| Crystal | Space group | Method | Result |
|---|---|---|---|
| Sc2AuZn2 | I4mm, tetragonal | r²SCAN | real part of the dielectric constant at a wavelength of 633 nm -3.6; optical dielectric constant (imaginary part, 633 nm) 25 |
| La2PtCu | Pmc21 | r²SCAN | interband part of Im ε(ω) at a photon energy of 3 eV 11; interband part of Im ε(ω) at a photon energy of 5 eV 7.5 |
| La6ScMg5 | Cmmm | r²SCAN | avg. Im ε_inter for λ from 800 to 2500 nm 37 |
| SrIr5Zn7 | Imm2, orthorhombic | r²SCAN | interband part of Im ε(ω) at a photon energy of 3 eV 11; interband part of Im ε(ω) at a photon energy of 5 eV 7.1 |
| BaNiIrP2 | I-4m2, tetragonal | r²SCAN | average Bader volume of Ba 25.5 Å3; average Bader volume of Ni 11.9 Å3; average Bader volume of Ir 19.6 Å3; average Bader volume of P 19.7 Å3 |
| Ti3NbB4 | Pm, monoclinic | r²SCAN | elastic constant C46 -7.7 GPa |
| Mg4SnSi | P4/mmm, tetragonal | r²SCAN | zz component of the Si electric-field-gradient tensor in its principal axis system -0.65 ×10²¹ V/m²; quadrupole asymmetry parameter for silicon 0.00 |
| Ag3Sn2Ge3P6 | I-43m | r²SCAN | shear modulus 36.7 GPa; Young's modulus 93.8 GPa; lateral contraction ratio ν 0.28; crystallographic density Dx 5.47 g/cm³; bulk modulus B 70.1 GPa; Ranganathan–Ostoja-Starzewski anisotropy index 0.65 |
| RbZnBP2O8 | P-1, triclinic | r²SCAN | Pugh's ratio B/G 1.88; speed of sound (longitudinal) 4.26 km s⁻¹; sound velocity vT (shear mode) 2.38 km s⁻¹; average elastic wave velocity vm 2.64 km s⁻¹; Debye temperature TD 330 K; minimum lattice contribution to the thermal conductivity 0.88 W/mK |
| NiNbO4 | P2/c, monoclinic | r²SCAN+U | bandgap pressure coefficient αP 21.1 meV/GPa; theoretical volumetric deformation potential of the energy gap -3.72 eV; theoretical dE_g^dir/d ln V -3.37 eV; d(log moment)/d(log volume) 2.29; bulk modulus B 177 GPa |
| HfCoPt2 | I4/mmm, tetragonal | r²SCAN | R at λ = 450 nm 51 %; R at λ = 550 nm 50 %; R at λ = 633 nm 51 %; R at λ = 650 nm 51 % |
| NaTlCd2O4 | I4/mmm, tetragonal | r²SCAN | average Bader volume of Na 7.5 Å3; average Bader volume of Tl 15.6 Å3; average Bader volume of Cd 14.3 Å3; average Bader volume of O 13.2 Å3 |
| C6H4Cl3NO2S | P2_1/c, monoclinic | r²SCAN+rVV10 | C 2p orbital occupancy per atom 2.8; C 2p-band center vs. VBM (occupied states) -4.37 eV; H 1s orbital occupancy per atom 0.7; H 1s-band center vs. VBM (occupied states) -5.39 eV; O 2p orbital occupancy per atom 4.7; O 2p-band center vs. VBM (occupied states) -3.49 eV |
| Zr4AuC2S | P-6m2, hexagonal | r²SCAN | interband part of Im ε(ω) at a photon energy of 0.5 eV 52; interband part of Im ε(ω) at a photon energy of 0.75 eV 35; interband part of Im ε(ω) at a photon energy of 1 eV 38; interband part of Im ε(ω) at a photon energy of 1.25 eV 35; interband part of Im ε(ω) at a photon energy of 1.5 eV 20; interband part of Im ε(ω) at a photon energy of 2 eV 12 |
| TlGdOSe | P4/nmm, tetragonal | r²SCAN+rVV10 shifted to the HSE06 gap | RI (long-wavelength limit) 2.99; optical permittivity ε_opt 8.97; index of refraction at 589 nm 3.64; long-wavelength birefringence 0.162; refractive-index anisotropy at 589 nm 0.449; threshold energy for direct absorption of 1 per micrometer 1.89 eV |
| CaHg4F10 | I4/m, tetragonal | HSE06 | theoretical Eg^dir 3.52 eV; theoretical Eg (with SOC) 3.22 eV; theoretical Eg^dir (with SOC) 3.22 eV |
| Zr3RuIr2Ga3 | P-62m, hexagonal | r²SCAN | bare Drude plasma energy 2.58 eV; lowest bare plasma energy over all polarisations 2.15 eV; lowest plasmon excitation energy 17.76 eV; solar-weighted absorptance of an optically thick sample 49 %; visible light transmission (VLT) through a 10 nm film 20 %; hyperbolic bandwidth 0.00 eV |
| sarabauite (CaSb10O10S6) | - | r²SCAN | dNN(Sb–O) 1.97 Å; dNN(Sb–S) 2.38 Å; dNN(Ca–O) 2.42 Å |
| C10H12O3 | P-1, triclinic | r²SCAN+rVV10 | theoretical Eg^dir 3.85 eV |
| C10H10N4NiS4 | C2/c, monoclinic | r²SCAN+rVV10 | average Bader volume of Ni 12.9 Å3; average Bader volume of C 9.4 Å3; average Bader volume of N 17.4 Å3; average Bader volume of H 6.2 Å3; average Bader volume of S 26.8 Å3 |
| CsKAgBr3 | P21/m | r²SCAN+rVV10 | average Bader volume of Cs 38.7 Å3; average Bader volume of K 21.2 Å3; average Bader volume of Ag 22.7 Å3; average Bader volume of Br 42.1 Å3 |
| Mg3Pd4Ga4 | Immm | r²SCAN | ħω_p 5.19 eV; Fermi-surface rms average of vF 7.60 ×10⁵ m/s; λ × ρ0 14.9 ×10⁻¹⁶ Ω m²; lowest free-carrier plasma energy 4.78 eV; Drude plasma energy (maximum over directions) 5.67 eV; ρλ product along the best axis 13.8 ×10⁻¹⁶ Ω m² |
| LiAc2RhO6 | C2/m | r²SCAN | net spin moment 0.20 μ_B/atom |
| ZrTiNb2 | P4mm, tetragonal | r²SCAN | Zr 4d orbital occupancy per atom 3.1; occupied Zr 4d band centre relative to EF -1.42 eV; Ti 3d orbital occupancy per atom 2.8; occupied Ti 3d band centre relative to EF -1.15 eV; Nb 4d orbital occupancy per atom 4.4; occupied Nb 4d band centre relative to EF -1.65 eV |
| MgZrS3 | P2_1/m, monoclinic | r²SCAN | zz component of the Mg electric-field-gradient tensor in its principal axis system -0.33 ×10²¹ V/m²; quadrupole asymmetry parameter for magnesium 0.69; unsigned quadrupole coupling constant (QCC) of Mg 1.57 MHz; highest pure quadrupole resonance frequency of magnesium 0.438 MHz; zz component of the Zr electric-field-gradient tensor in its principal axis system -2.82 ×10²¹ V/m²; quadrupole asymmetry parameter for zirconium 0.16 |
| LiTlAg2Br6 | R3 | r²SCAN+rVV10 shifted to the HSE06 gap | RI (long-wavelength limit) 2.29; optical permittivity ε_opt 5.26; index of refraction at 589 nm 2.51; long-wavelength birefringence 0.003; refractive-index anisotropy at 589 nm 0.096; threshold energy for direct absorption of 1 per micrometer 1.71 eV |
| Sc4ZrNi | P4/mmm | r²SCAN | Sc 3d orbital occupancy per atom 1.8; occupied Sc 3d band centre relative to EF -1.29 eV; Zr 4d orbital occupancy per atom 3.3; occupied Zr 4d band centre relative to EF -1.12 eV; Ni 3d orbital occupancy per atom 8.9; occupied Ni 3d band centre relative to EF -2.23 eV |
| C13H14FIN2 | P-1, triclinic | r²SCAN+rVV10 shifted to the HSE06 gap | threshold energy for direct absorption of 1 per micrometer 4.20 eV; theoretical onset–gap separation (E_onset − E_gap) 0.04 eV; threshold energy for direct absorption of 10 per micrometer 4.75 eV; optical absorption coefficient for vertical transitions at a wavelength of 589 nm 0.00 per μm; ideal solar cell efficiency η (thickness L = 0.5 μm, direct absorption) 0.0 % |
| Ta2Rh5Ga | Pbam, orthorhombic | r²SCAN | maximum ρλ over the transport axes 88.4 ×10⁻¹⁶ Ω m² |
| Gd2US5 | Pnma, orthorhombic | r²SCAN | effective valence band density of states (300 K) 8.5e+19 cm⁻³; VB1–VB2 splitting in the spin channel of the VBM 0.00 eV; ΔE to VB top of opposite spin 1.13 eV |
| V3S5 | P1, triclinic | HSE06 | theoretical Eg^dir 0.75 eV |
| Ca5Rh2Sb | I4/mcm | r²SCAN | DOS at the Fermi level (SOC included) 0.44 per eV per atom |